Computed values

Calculations on the reaction O-H* + RuCp2 → O-Ru(C5H5)* + CpH (RuCp2 = bis(cyclopentadienyl)ruthenium) at a full inhibitor layer of trimethoxy(propyl)silane (bound by Si(nPr)(OMe)3 + H* → SiC5H13O2* + CH4O; 2.8 per nm²) on amorphous SiO2 surface with an OH density of 4.1 nm⁻² (1.45 nm² slab cell, gas phase at 10 Pa) with transition-state theory on optB88-vdW//r²SCAN+rVV10 (remark: not checked against measurements; from a constrained structure, not a true saddle; one patch of a glass that a learned potential made; the slab has a lower form; with estimated vibrations) yield a lg(k/s⁻¹) for the reaction starting from the adsorbed state, 250 °C of -41.1.
Calculations on the reaction PhSH → SPh* + H* (by S-H scission, opening one of the surface's Si-N bonds; PhSH = benzenethiol) on amorphous Si3N4 with 4.3 NH2 and 4.3 NH per nm² (1.16 nm² cell, gas at 10 Pa) with transition-state theory on HSE06-D3(BJ)//r²SCAN+rVV10 (remark: r2SCAN+rVV10 missed its lab check on sticking probabilities; a lower path may exist; its edge-sharing tetrahedra may be unusually reactive; one patch of a glass that a learned potential made; the slab has a lower form; with estimated vibrations) yield a lg(k/s⁻¹) for the reaction starting from the adsorbed state, 250 °C of 4.5.
Calculations on the reaction APTES → Si(OEt)2(C3H8N)* + OEt* (APTES = (3-aminopropyl)triethoxysilane) on bare ruthenium(0001) (1.01 nm² slab cell, gas phase at 10 Pa) with transition-state theory on optB88-vdW//r²SCAN+rVV10 (remark: r2SCAN+rVV10 missed its lab check on sticking probabilities; crowded by its periodic images) yield a lg(k/s⁻¹) for the reaction starting from the adsorbed state, 250 °C of 9.5.
Calculations on the reaction aniline → NHPh* + H* (by N-H scission) on amorphous Al2O3 surface with an OH density of 7.2 nm⁻² (1.11 nm² slab cell, gas phase at 10 Pa) with transition-state theory on rev-vdW-DF2//r²SCAN+rVV10 (remark: this method missed its lab check on sticking probabilities; one patch of a glass that a learned potential made; other bonds change too; the slab has a lower form; with estimated vibrations) yield a lg(k/s⁻¹) for the reaction starting from the adsorbed state, 250 °C of 1.4.
Calculations on the reaction [C5H7O2]* + Hf(NEtMe)4 → NEtMe* + [C5H7O2]Hf(NEtMe)3* (Hf(NEtMe)4 = tetrakis(ethylmethylamido)hafnium) at a full inhibitor layer of acetylacetone (enol) (bound by Hacac + OH* → C5H7O2* + H2O; 3.3 per nm²), less one molecule per cell, on amorphous HfO2 surface with an OH density of 6.7 nm⁻² (1.19 nm² slab cell, gas phase at 10 Pa) with transition-state theory on HSE06-D3(BJ)//r²SCAN+rVV10 (remark: not checked against measurements; crowded by its periodic images; from a constrained structure, not a true saddle; one patch of a glass that a learned potential made; with estimated vibrations) yield a lg(k/s⁻¹) for the reaction starting from the adsorbed state, 250 °C of -15.7.
With transition-state theory on optB88-vdW//r²SCAN+rVV10, we obtain for the reaction [CH3O3S]* + HfCp(NMe2)3 → NMe2* + [CH3O3S]Hf(C5H5)(NMe2)2* (HfCp(NMe2)3 = (cyclopentadienyl)tris(dimethylamido)hafnium) at a full inhibitor layer of methanesulfonic acid (bound by MeSO3H → CH3SO3* + ½ H2; 6.1 per nm²), less one molecule per cell, on bare tungsten(110) (1.48 nm² slab cell, gas phase at 10 Pa) (remark: not checked against measurements; a lower path may exist; from a constrained structure, not a true saddle; with estimated vibrations) a lg(k/s⁻¹) for the reaction starting from the adsorbed state, 250 °C of -47.1.
With transition-state theory on optB88-vdW//r²SCAN+rVV10, we obtain for the reaction MoOCl4 → MoOCl3* + Cl* at a full inhibitor layer of aniline (bound by aniline → C6H6N* + ½ H2; 2.6 per nm²) on bare molybdenum(110) (1.54 nm² slab cell, gas phase at 10 Pa) (remark: not checked against measurements; each molecule is taken to wait as the bound ion; from a constrained structure, not a true saddle; the adsorbed precursor is ionized, so this holds only at about one per cell; the inhibitors move aside, over an unknown barrier; the top may be a constrained point on the way into the layer; with estimated vibrations) a lg(k/s⁻¹) for the reaction starting from the adsorbed state, 400 °C of -7.1.